Computed values

r²SCAN run on Zr2Ge3 (Fmmm) finished: net moment = 0.00 μB per atom
RPBE run on Al1 Co6 Fe5 (Immm) (remark: on (001)) finished: double layer's capacitance in RPBE = 19.5 μF/cm², potential of zero charge in RPBE = -0.16 V
HSE06 run on Ag1 F5 Mg2 (Cmcm) finished: calculated least direct gap = 4.28 eV
G0W0@r²SCAN (with r²SCAN's spin-orbit coupling added) run on Cs1 Li2 P1 (Pmmn) finished: calculated least direct gap by G0W0 with spin-orbit coupling = 2.06 eV, calculated excess of the least direct gap over the band gap by G0W0 with spin-orbit coupling = 0.00 eV
r²SCAN+rVV10 run on Fe3 Zr1 (P6₃/mmc) finished: largest atomic moment = 2.66 μB, magnetisation = 1.24 T, size of the spin polarisation at Fermi level = 3 %, lead of parallel spins over the best other order = 188 meV per magnetic atom
r²SCAN run on Fe1 Zn1 (P4/mmm) finished: energy of formation = -0.01 eV per atom
HSEsol run on CaCd15Zn16Se32 (I-4m2) finished: energy of formation = -0.81 eV per atom
HSE06 run on S3 Sb1 Tl3 (R3m) finished: calculated least direct gap = 2.11 eV, calculated band gap with spin-orbit coupling = 1.79 eV [lab value: band gap 1.48 eV (direct)]
r²SCAN run on (0001)-oriented Au6 Ca2 Sb1 surface (P3̄m1) finished: work function = 3.46 eV
r²SCAN run on (110)-oriented Au1 O6 Sc3 surface (P1̄) finished: semilocal electron affinity = 4.35 eV, semilocal ionisation energy = 6.62 eV
r²SCAN run on Na1 O7 P2 Rb1 Zn1 (P2₁/c) finished: shear modulus = 23 GPa, Young's modulus = 58 GPa
r²SCAN run on Al8 Cu4 Lu1 (I4/mmm) finished: volume = 14.8 Å³ per atom
DD-r²SCANH with spin-orbit coupling run on Ba1 Lu2 Se4 (Pnma) finished: excess of the least direct gap over the band gap by DD-r2SCANH = 0.00 eV
HSE06 run on In3AsS2 (Pmma) finished: calculated least direct gap = 1.21 eV, calculated band gap with spin-orbit coupling = 1.20 eV
r²SCAN+rVV10 run on Bi4 Cs1 Se7 (C2/m), neutral V_Se, Se-rich finished: defect formation energy = 0.72 eV
r²SCAN run on HoAl2Si2 (P-3m1) finished: bulk modulus = 85 GPa
r²SCAN run on CePdSb (P63/mmc), (10-12) surface finished: surface energy = 0.85 J/m²
a fit to the RPA's screening (on r²SCAN's bands) run on C3 Li4 (C2/m) finished: inverse range of the screening = 1.24 Å⁻¹
HSE06 run on arsenopyrite-type RuSbS finished: calculated band gap = 1.59 eV
r²SCAN+U run on Ag2NiMnO4 (P2/m) finished: density = 6.93 g/cm³, energy above competing phases = -52 meV/atom
r²SCAN run on V6SiC3 (P21/m) finished: shear modulus = 123 GPa, Young's modulus = 316 GPa
GW (G0W0@r²SCAN) run on m-hafnia, start: r²SCAN finished: calculated band gap = 6.24 eV [lab value: band gap 5.7 eV (monoclinic)]
RPA, on RPBE's structures run on (112̄0)-oriented hexagonal gadolinium disilicide surface, sites: 1 finished: adsorption energy of H in the RPA = -0.01 eV
HSE06, as a correction to r²SCAN+rVV10 run on (001)-oriented Ge1 Rb1 Se4 Sm1 surface (P2₁2₁2₁), atoms: as cut (remark: 4f levels left out) finished: ionisation energy by HSE06 = 3.67 eV, electron affinity by HSE06 = 1.22 eV
HSE06 run on CuCdAlTe3 (Cc) finished: calculated least direct gap = 1.53 eV, calculated band gap with spin-orbit coupling = 1.36 eV
r²SCAN run on Fe1 Rh2 Sn1 (I4/mmm) finished: shear modulus = 84 GPa, Young's modulus = 222 GPa
r²SCAN run on tantalum (Ta) (P4₂/mnm), no spin finished: density = 15.93 g/cm³, cohesive energy = 7.80 eV/atom, states at Fermi level = 0.732 per eV per atom [lab value: Ta (Im-3m): cohesive energy 782 kJ/mol (atomisation enthalpy); Ta (β, P42/mnm): density 16.326 g/cm³]
r²SCAN+rVV10 run on silicon monoselenide (SiSe) (Cmc2₁) finished: binding energy of a hydrogen-like donor = 83.1 meV, orbital radius of a hydrogen-like donor = 8.9 Å, static permittivity that screens a point charge = 9.9
r²SCAN+rVV10 run on (210)-oriented Br48 Sb15 Tl1 surface (Cm) finished: surface energy = 0.17 J/m²
HSE06 run on Ir2 Ni1 O24 Sr7 Ti6 (P1) finished: density = 6.04 g/cm³, energy above competing phases = 48 meV/atom
PBEsol run on (130)-oriented N5 Ta4 surface (I4/m) finished: surface energy = 1.65 J/m²
a learned potential, on slabs that it relaxed and DFT didn't run on C49 hafnium disilicide (Cmcm) finished: mean surface energy of the equilibrium shape, from slabs that a learned potential relaxed and DFT didn't = 1.87 J/m², share of the equilibrium shape on its main form of face, from slabs that a learned potential relaxed and DFT didn't = 17 %, flatness of the equilibrium shape, from slabs that a learned potential relaxed and DFT didn't = 1.143, elongation of the equilibrium shape, from slabs that a learned potential relaxed and DFT didn't = 1, sphericity of the equilibrium shape, from slabs that a learned potential relaxed and DFT didn't = 0.96